Simulation summary

## (101)-oriented MgTi surface (P4/nmm, #129), film 10.9 angstroms in thickness
SCAN+rVV10 results
work function: 3.67 eV